First-principles data

rev-vdW-DF2 run on Br2 Nb1 Se1 [#5] (remark: doubtful) finished: direction-averaged hole mass mh (harmonic mean) = 5.404 m0
r²SCAN run on In1 O3 Sn1 [#162], -1.6% biaxial strain in the (0001) plane finished: onset of the high-absorption region (α ≥ 10/μm) = 3.207 eV, reflectance at 589 nm = 15.21 %, real part of the complex refractive index at 589 nm = 2.270, imaginary part of the refractive index at 589 nm = 0.124, real part of the complex refractive index at 193 nm = 1.553, imaginary part of the refractive index at 193 nm = 0.695
r2SCAN+rVV10 run on Al1 Cu1 O5 Sc2 [#156] finished: onset of the high-absorption region (α ≥ 10/μm) = 3.573 eV, reflectance at 589 nm = 13.31 %, real part of the complex refractive index at 589 nm = 2.131, imaginary part of the refractive index at 589 nm = 0.176, real part of the complex refractive index at 193 nm = 2.807, imaginary part of the refractive index at 193 nm = 0.876
r²SCAN run on Cr1 Li2 Na1 O4 [#121], at 10 GPa finished: ΔV/V0 = -14.13 %
MACE-MPA-0+D3(BJ) (machine-learned potential) run on Cd2 Mg3 Se6 Zn1 [#156] (remark: without LO-TO splitting) finished: highest optical phonon frequency at Γ = 311 cm⁻¹
MACE-MPA-0 (machine-learned potential) run on ZnMnPd6 [P4/mmm] finished: c44 = 75.45 GPa, νH = 0.342, isotropic aggregate VP = 4.432 km s⁻¹, aggregate shear-wave velocity VS = 2.174 km s⁻¹, elastic-constant Debye temperature TD = 293.1 K
r²SCAN run on ordered AgAl0.5Ga0.5O2 [#10] finished: ΔHf = -1.80 eV atom⁻¹
r2SCAN+SOC run on Ta2W3Mo2 [R-3m], -1% biaxial strain in the (0001) plane finished: DOS near EF (about ±0.2 eV) = 0.357 states/eV per atom